Computed values

crystal & space group & case & theory & result \\
\hline
tin diselenide & - & ultrathin sheet, biaxial strain ε$_{∥}$ = +0.5% & SevenNet-0 (machine-learned potential) & lowest optical phonon at the zone centre (negative if imaginary) 107.7 cm⁻¹ \\
tetragonal SnSi$_{9}$ & I$\bar{4}$m2 & uniaxially strained by +0.5% along [001] & PET-MAD-S 1.6 (machine-learned potential) & lowest optical phonon at the zone centre (negative if imaginary) 78.87 cm⁻¹ \\
2H-tin disulfide & P$\bar{3}$m1 & - & PET-MAD-S 1.6+D3(BJ) (machine-learned potential) & lowest optical phonon at the zone centre (negative if imaginary) 203.2 cm⁻¹ \\
hexagonal lanthanum nitride & P6$_{3}$mc & lattice parameters set to AcN values & MACE-MPA-0 (machine-learned potential) & lowest optical phonon at the zone centre (negative if imaginary) 81.11 cm⁻¹ \\
monoclinic MgZn$_{3}$O$_{4}$ & C2/m & - & r2SCAN & lowest optical phonon at the zone centre (negative if imaginary) 136.1 cm⁻¹ \\
tungsten disulfide & - & ultrathin sheet, ε$_{yy}$ = +3.2%, other strain components zero, y in-plane and ⊥ shortest lattice vector & PET-OMat-S (machine-learned potential) & lowest optical phonon at the zone centre (negative if imaginary) 278.7 cm⁻¹ \\
Li3SbO4 & I4/mmm & - & PBEsol & lowest optical phonon at the zone centre (negative if imaginary) -126.8 cm⁻¹ \\
rhombohedral Ta$_{2}$MoCo$_{9}$ & R3m & - & EAM (force field) & lowest optical phonon at the zone centre (negative if imaginary) 81.48 cm⁻¹ \\
rhombohedral BiGaN$_{2}$ & R$\bar{3}$m & - & PET-MAD-S 1.6 (machine-learned potential) & lowest optical phonon at the zone centre (negative if imaginary) -154.8 cm⁻¹ \\
cubic cesium iodide & Fm$\bar{3}$m & (001)-plane biaxial strain: +3% & PBEsol & lowest optical phonon at the zone centre (negative if imaginary) 46.67 cm⁻¹ \\
orthorhombic ZrSnGe$_{2}$O$_{8}$ & Cmmm & - & SevenNet-0 (machine-learned potential) & lowest optical phonon at the zone centre (negative if imaginary) 104.8 cm⁻¹ \\
ZrGeO4 & I-4m2 & +4.5% biaxial strain in the (110) plane, other dimensions held & LDA & lowest optical phonon at the zone centre (negative if imaginary) 131.1 cm⁻¹; mean electronic relative permittivity 4.619; long-wavelength refractive index (mean over directions) 2.149 \\